DFT results

According to HSE06 hybrid DFT, Si8C2Sn3Ge3 (C2) (remark: doubtful: it includes the strain energy of another functional's geometry) has an alloy formation enthalpy from the Pmm2 parent compounds Si4CGe3 and Si4CSn3 of 23.06 meV/atom.